Simulation summary

compound	method	remark	result
amorphous Hf0.67Sr0.33O1.67	r²SCAN+rVV10	a learned potential made the glass	density 7.688 g/cm³; Young's modulus 106 GPa; mean coordination of the cations 6.31; mean bond length 2.269 Å; formation energy -3.62 eV/atom
amorphous Se0.63Ge0.28Ga0.09	a learned potential	-	density 4.326 g/cm³; number density 34.12 atoms/nm³; mean coordination 2.811
amorphous Si0.71Al0.17Ge0.12O1.92	r²SCAN+rVV10	a learned potential made the glass	density 2.426 g/cm³; Young's modulus 62.7 GPa; mean coordination of the cations 4.00; mean bond length 1.654 Å; formation energy -2.83 eV/atom
amorphous Sn48In30Ga22 oxide	r²SCAN+rVV10	a learned potential made the glass	density 6.385 g/cm³; Young's modulus 112 GPa; mean coordination of the cations 5.52; mean bond length 2.062 Å; formation energy -1.80 eV/atom
amorphous Ta0.47Lu0.27Hf0.26O2.1	r²SCAN+rVV10	a learned potential made the glass	density 8.614 g/cm³; Young's modulus 111 GPa; mean coordination of the cations 6.07; mean bond length 2.090 Å; formation energy -3.40 eV/atom
amorphous Al0.57Hf0.37Ta0.06O1.75	r²SCAN+rVV10	a learned potential made the glass	density 6.238 g/cm³; Young's modulus 141 GPa; mean coordination of the cations 5.27; mean bond length 1.947 Å; formation energy -3.39 eV/atom
amorphous La0.79Y0.21Ox	r²SCAN+rVV10	a learned potential made the glass	density 6.027 g/cm³; Young's modulus 80.9 GPa; mean coordination of the cations 6.24; mean bond length 2.420 Å; formation energy -3.67 eV/atom
amorphous Nb47Ge40Ti13 oxide	r²SCAN+rVV10	a learned potential made the glass	density 3.973 g/cm³; Young's modulus 59.1 GPa; mean coordination of the cations 4.85; mean bond length 1.866 Å; formation energy -2.46 eV/atom
amorphous Hf0.62Ba0.3Al0.08O1.66	r²SCAN+rVV10	a learned potential made the glass	density 7.442 g/cm³; Young's modulus 89.8 GPa; mean coordination of the cations 6.30; mean bond length 2.322 Å; formation energy -3.57 eV/atom
amorphous Si0.63Y0.37O1.81	r²SCAN+rVV10	a learned potential made the glass	density 3.448 g/cm³; Young's modulus 77.9 GPa; mean coordination of the cations 4.91; mean bond length 1.962 Å; formation energy -3.29 eV/atom
amorphous Te0.8Se0.15Sb0.05	r²SCAN+rVV10	a learned potential made the glass	density 5.631 g/cm³; Young's modulus 18.8 GPa; mean coordination 2.30; mean bond length 2.798 Å; formation energy 0.0896 eV/atom
amorphous In15Ge6Te74Se5	r²SCAN+rVV10	a learned potential made the glass	density 5.650 g/cm³; Young's modulus 21.8 GPa; mean coordination 2.81; mean bond length 2.810 Å; formation energy -0.0761 eV/atom